Simulation summary

Ru (0001), bare, reaction [C8H17S]* + Ru(EtCp)2 → EtCp* + [C8H17S]Ru(EtCp) (Ru(EtCp)2 = bis(ethylcyclopentadienyl)ruthenium) at a full inhibitor layer of 1-octanethiol (bound by OctSH → C8H17S* + ½ H2; 5.7 per nm²), less one molecule per cell,, supercell area 1.57 nm², p_gas = 10 Pa
functional: transition-state theory on optB88-vdW//r2SCAN+rVV10
remark: not checked against measurements; a higher saddle may lie on the way; an inhibitor lifts off the surface, over an unknown barrier; from a constrained structure, not a true saddle; includes a rearrangement of the surface; the reference layer relaxed to a lower form; the top may be a constrained point on the way into the layer; with estimated vibrations
log10 of net reaction events per site per second at 150 °C, disregarding competing reactions: -30.2
log10 of net reaction events per site per second at 250 °C, disregarding competing reactions: -25.0
log10 of net reaction events per site per second at 350 °C, disregarding competing reactions: -21.4

a-SiO2 with a surface OH coverage of 4.1 per nm², bis(1-dimethylamino-2-propoxo)nickel adsorbed on a full inhibitor layer of (dimethylamino)trimethylsilane (bound by SiMe3(NMe2) + H* → SiC3H9* + C2H7N; 2.8 per nm²), 1.45 nm² periodic slab model
functional: transition-state theory on ωB97M-V//r2SCAN+rVV10
remark: not checked against measurements; crowded by its periodic images; one patch of a glass that a learned potential made; the slab has a lower form; with estimated vibrations
log10 of the first-order rate constant for molecular desorption in s⁻¹ at 150 °C: 12.0

clean TiN(100), reaction Mo(cht)(CO)3 → C10H7MoO3* + H* (by C-H scission, on the surface's metal atoms; Mo(cht)(CO)3 = tricarbonyl(cycloheptatriene)molybdenum) at a full inhibitor layer of 3-hexyne (bound by hexyne → C6H9* + ½ H2; 2.8 per nm²), less one molecule per cell,, 1.78 nm² periodic slab model
functional: optB88-vdW//r2SCAN+rVV10
remark: not checked against measurements; other bonds change too
final-state energy with products adsorbed, relative to reactants at infinite separation: -0.02 eV

bare W(110), tricarbonyl(cycloheptatriene)molybdenum adsorbed on a full inhibitor layer of ethanol (bound by EtOH → C2H5O* + ½ H2; 6.7 per nm²), 1.48 nm² cell, gas at 10 Pa
functional: transition-state theory on r2SCAN+rVV10
remark: not checked against measurements; with estimated vibrations
log10 θ_mol,eq (fractional, non-reactive) at 250 °C: -8.9

a-HfO2 with a surface OH coverage of 6.7 per nm², reaction OH* + OctSH → C8H17S* + H2O (OctSH = 1-octanethiol), supercell area 2.39 nm², p_gas = 10 Pa
functional: transition-state theory on optB88-vdW//r2SCAN+rVV10
remark: r2SCAN+rVV10 missed its lab check on sticking probabilities; a lower path may exist; one patch of a glass that a learned potential made
Arrhenius Ea of the reaction from the adsorbed state at 250 °C: 0.55 eV
lg(k/s⁻¹) for the reaction starting from the adsorbed state, 250 °C: 6.9
log10(k_−1/s⁻¹) for the reverse step at 250 °C: 12.0
log10 of the probability of reaction per gas-surface collision at 250 °C: -0.9

a-Al2O3 with a surface OH coverage of 7.2 per nm², reaction O-H* + Si3H8 → O-SiH2(SiH3)* + SiH4, supercell area 1.11 nm², p_gas = 10 Pa
functional: transition-state theory on optB88-vdW//r2SCAN+rVV10
remark: r2SCAN+rVV10 missed its lab check on sticking probabilities; includes a surface proton's move; one patch of a glass that a learned potential made; other bonds change too; the slab has a lower form; with estimated vibrations
Arrhenius Ea of the reaction from the adsorbed state at 250 °C: 1.10 eV

bare Mo(110), Mo(CO)6 adsorbed on a full inhibitor layer of N,N-dimethylaniline (bound by PhNMe2 → C8H10N* + ½ H2; 2.0 per nm²), 1.54 nm² cell, gas at 10 Pa
functional: transition-state theory on r2SCAN+rVV10
remark: not checked against measurements; with estimated vibrations
log10 θ_mol,eq (fractional, non-reactive) at 250 °C: -7.4

hydroxylated wurtzite ZnO(0001) (5.6 bridging OH/nm²), reaction O-H* + Ru(EtCp)2 → O-Ru(EtCp)* + EtCpH (Ru(EtCp)2 = bis(ethylcyclopentadienyl)ruthenium), 1.08 nm² periodic slab model
functional: rev-vdW-DF2//r2SCAN+rVV10
remark: not checked against measurements; the polar slab has an unscreened field
final-state energy with products adsorbed, relative to reactants at infinite separation: 0.49 eV
reaction energy from the separated reactants to the separated products: 1.38 eV
desorption energy E_des of the gas-phase product: 0.89 eV